First-principles data

orthorhombic HfTi2N3 (Immm, No. 71)
functional: Eliashberg theory (on r2SCAN's linear response, with PBEsol's spin-orbit correction)
coherence length ξ of the defect-free superconductor from r2SCAN, with any correction for spin-orbit interaction: 46 nm
λ⟨ω²⟩ (r2SCAN, with any SOC correction): 1054 meV²
r2SCAN logarithmically averaged phonon energy ħω_log, with the spin-orbit coupling correction if any: 26.6 meV

monoclinic KAu3In4 (C2/m, No. 12), spin-orbit: if heavy
functional: Eliashberg theory (on r2SCAN's linear response, with PBEsol's spin-orbit correction)
coherence length ξ of the defect-free superconductor from r2SCAN, with any correction for spin-orbit interaction: 387 nm
λ⟨ω²⟩ (r2SCAN, with any SOC correction): 44 meV²

monoclinic BiTeSe4 (P2/m, No. 10)
functional: Eliashberg theory (on r2SCAN's linear response, with PBEsol's spin-orbit correction)
coherence length ξ of the defect-free superconductor from r2SCAN, with any correction for spin-orbit interaction: 121 nm
λ⟨ω²⟩ (r2SCAN, with any SOC correction): 72 meV²
r2SCAN logarithmically averaged phonon energy ħω_log, with the spin-orbit coupling correction if any: 6.7 meV

orthorhombic ScHf (Pmma, No. 51), spin-orbit: if heavy
functional: Eliashberg theory (on r2SCAN's linear response, with PBEsol's spin-orbit correction)
coherence length ξ of the defect-free superconductor from r2SCAN, with any correction for spin-orbit interaction: 232 nm
r2SCAN pairing gap variation over the Fermi surface, with spin-orbit correction if any: 57 %
λ⟨ω²⟩ (r2SCAN, with any SOC correction): 144 meV²

Hf4BN3 (Pm-3m)
functional: Eliashberg theory (on r2SCAN's linear response, with PBEsol's spin-orbit correction)
coherence length ξ of the defect-free superconductor from r2SCAN, with any correction for spin-orbit interaction: 164 nm
λ⟨ω²⟩ (r2SCAN, with any SOC correction): 1032 meV²
electron-phonon-coupling-weighted log-average phonon energy: 26.2 meV

TiTa6W5 (Amm2), spin-orbit: if heavy
functional: Eliashberg theory (on r2SCAN's linear response, with PBEsol's spin-orbit correction)
coherence length ξ of the defect-free superconductor from r2SCAN, with any correction for spin-orbit interaction: 296 nm
λ⟨ω²⟩ (r2SCAN, with any SOC correction): 162 meV²

tetragonal Ta4N5 (I4/m, No. 87)
functional: Eliashberg theory (on r2SCAN's linear response, with PBEsol's spin-orbit correction)
coherence length ξ of the defect-free superconductor from r2SCAN, with any correction for spin-orbit interaction: 34 nm
λ⟨ω²⟩ (r2SCAN, with any SOC correction): 850 meV²
electron-phonon-coupling-weighted log-average phonon energy: 9.5 meV

hexagonal Zr6RuBi2 (P-62m, No. 189), spin-orbit: if heavy
functional: Eliashberg theory (on r2SCAN's linear response, with PBEsol's spin-orbit correction)
coherence length ξ of the defect-free superconductor from r2SCAN, with any correction for spin-orbit interaction: 22 nm
r2SCAN pairing gap variation over the Fermi surface, with spin-orbit correction if any: 53 %
λ⟨ω²⟩ (r2SCAN, with any SOC correction): 159 meV²